Q: What does r2SCAN with HSE06 band edges give for interstitial W (Wᵢ) in WLa₆O₁₂ (R3̄) (remark: further charges may be stable)?
A: The emission bandwidth at 300 K for hole capture by a center of charge +5 is 0.64 eV.